First-principles data

[r2SCAN] Sr2SnO4 (P21/m) (remark: without LO-TO splitting): highest optical phonon frequency at Γ = 713 cm^-1
[PBEsol] SbTeSe4 (P2/m) (remark: doubtful: the cell and its end members may not have kept one structure): ΔH_mix relative to SbTe5 (P2/m) and SbSe5 (P2/m) = -43.77 meV atom⁻¹
[WC] BaMgZnGa2 (F222): electronic density of states near the Fermi level (within about 0.4 eV) = 0.503 states/eV per atom
[HSE06] Mg2SSe4TeZn4 (Cm, No. 8): average volume per atom = 24.6 A^3/atom